Computed values

Calculations on interstitial C in HfNb5C4 (C2/m) with r2SCAN yield a binding energy for single-C insertion of 1.87 eV, a relaxation volume of one C interstitial of 2.6 Å3 and a change in the cell's net magnetic moment due to a single carbon interstitial of 0.00 Bohr magnetons.
Calculations on the carbon interstitial in Hf3Cu4Si2 (#189) with r2SCAN yield a binding energy for single-C insertion of -0.64 eV, a relaxation volume of one C interstitial of 7.6 Å3 and a change in the cell's net magnetic moment due to a single carbon interstitial of 0.00 Bohr magnetons.